{"compound": "Ru(0001), with a full layer of H in fcc hollows", "system": "surface Ru atom (bonded to 2 H and 9 Ru, and to C of the adsorbate; level with the adsorbate-free surface's top heavy atom; one of 3 alike) beside intact adsorbed CH2, coverage 0.99 per nm²", "method": "r²SCAN+rVV10", "remark": "a bond of the surface opens", "d_Ru-H [Å]": 1.91, "shortest Ru-Ru bond distance [Å]": 2.62, "longest Ru-Ru bond distance [Å]": 2.74, "bond length between surface Ru and adsorbate C [Å]": 2.32}